Simulation summary

We ran r2SCAN on P substituting for Ni at the metastable form of the coincidence interface of Si-terminated NiSi2(111) with N-terminated TiN(111) (most stable site, one solute atom per 0.88 nm², matched at 7:12 surface cells, rotated by 10.9°, TiN strained by -2.8% and -2.8%) (remark: an idealized interface, with no sites tried inside the TiN; the clean interface may be only metastable) and found that its closest P-Ni separation at the solute atom is 2.19 Å, its closest P-Si separation at the solute atom is 2.27 Å, its closest P-N separation at the solute atom is 2.54 Å, its Bader partial charge of the P impurity atom is -1.11 e and its phosphorus solute atomic volume from Voronoi analysis is 14.0 Å³.